The (001) surface of Au2Cu3 in C2/m (5.6 Å film) was studied in EAM (force field), where its surface energy per unit area equals 1.5 J m-2. When Cu0.6Au0.4 (alloy) is measured, the mean surface energy is 0.93 J/m² (1123 K).